Calculated properties

When Sn-alloyed polar Pca2₁ ZrO2 with Sn on 18.8% of cation sites (fully relaxed, one Zr26Sn6O64 special quasirandom structure (SQS), single-domain, x_1 along the long axis and x_3 along P, with P referenced to fluorite) is calculated with DFT-LDA (remark: not checked against measurements), the effective thin-film piezoelectric constant d33,f, clamped in plane, along c is -7.68 pm/V.
We ran r2SCAN meta-GGA on Pca2₁ ZrO2 with 6.25% Sc on cation sites, compensated by vacancies on 1.56% of O sites ((111)-oriented film, ε = -3% (biaxial), one Zr30Sc2O63 special quasirandom structure, monodomain, x1 along the long cell axis, x3 along P referenced to fluorite) (remark: not checked against measurements) and found that its d33,f (clamped film, out-of-plane) is -4.50 pm/V.
We ran r2SCAN+rVV10 on B-doped wurtzite GaN with B on 8.33% of cation sites ((0001) film, -2% biaxial strain, one Ga44B4N48 SQS, single-domain) (remark: this method missed its lab check) and found that its d33,f (clamped film, out-of-plane) is 0.55 pm/V.
When In-doped wurtzite GaN with In on 8.33% of cation sites ((0001) film, -1% biaxial strain, one Ga44In4N48 SQS, single-domain) is calculated with r2SCAN meta-GGA (remark: the same calculation in r2SCAN+rVV10 missed its lab check), the d33,f (clamped film, out-of-plane) is 1.68 pm/V.
We ran r2SCAN meta-GGA on Mg-doped wurtzite ZnO with Mg on 16.7% of cation sites ((0001) film, +2% biaxial strain, one Zn40Mg8O48 SQS, single-domain) (remark: the same calculation in r2SCAN+rVV10 missed its lab check) and found that its d33,f (clamped film, out-of-plane) is 10.16 pm/V.
We ran r2SCAN meta-GGA on Pca2₁ Hf0.5Zr0.5O2 with 6.25% Y on cation sites, compensated by vacancies on 1.56% of O sites ((111)-oriented film, ε = -1% (biaxial), one Hf15Zr15Y2O63 special quasirandom structure, monodomain, x1 along the long cell axis, x3 along P referenced to fluorite) (remark: not checked against measurements) and found that its d33,f (clamped film, out-of-plane) is -2.73 pm/V.
We ran r2SCAN meta-GGA on Si-alloyed polar Pca2₁ Hf0.5Zr0.5O2 with Si on 6.25% of cation sites ((001)-oriented film, ε = -3% (biaxial), one Hf15Zr15Si2O64 special quasirandom structure, monodomain, x1 along the long cell axis, x3 along P referenced to fluorite) (remark: not checked against measurements; functionals disagree widely) and found that its d33,f (clamped film, out-of-plane) is 0.42 pm/V.
When polar orthorhombic (Pca21) ZrO2 with Nd on 6.25% of the cation sites and compensating vacancies on 1.56% of the O sites ((111) film at 0% biaxial strain, one quasi-random Zr30Nd2O63 cell, single domain, axis 1 the long one and 3 along the polarization as counted from fluorite) is calculated with r2SCAN+rVV10 (remark: not checked against measurements), the d33,f (clamped film, out-of-plane) is -3.03 pm/V.
When wurtzite Al0.67Sc0.33N with B on 8.33% of the cation sites ((0001) film at +3% biaxial strain, one quasi-random Al28Sc16B4N48 cell, single domain) is calculated with DFT-LDA (remark: the same calculation in r2SCAN+rVV10 missed its lab check; functionals disagree widely), the d33,f (clamped film, out-of-plane) is 36.65 pm/V.
We ran DFT-LDA on wurtzite AlN with In on 16.7% of the cation sites ((0001) film at -2% biaxial strain, one quasi-random Al40In8N48 cell, single domain) (remark: the same calculation in r2SCAN+rVV10 missed its lab check) and found that its d33,f (clamped film, out-of-plane) is 2.78 pm/V.
When Ge- and Ti-codoped o-Hf0.5Zr0.5O2 (Pca2₁), Ge at 6.25% and Ti at 6.25% of the cation sublattice (fully relaxed, one Hf14Zr14Ge2Ti2O64 special quasirandom structure (SQS), single-domain, x_1 along the long axis and x_3 along P, with P referenced to fluorite) is calculated with DFT (PBEsol) (remark: not checked against measurements; functionals disagree widely), the effective thin-film piezoelectric constant d33,f, clamped in plane, along c is -5.49 pm/V.
When Pca2₁ HfO2 with 3.12% Ca on cation sites, compensated by vacancies on 1.56% of O sites ((111)-oriented film, ε = -3% (biaxial), one Hf31CaO63 special quasirandom structure, monodomain, x1 along the long cell axis, x3 along P referenced to fluorite) is calculated with DFT (PBEsol) (remark: not checked against measurements), the d33,f (clamped film, out-of-plane) is -4.19 pm/V.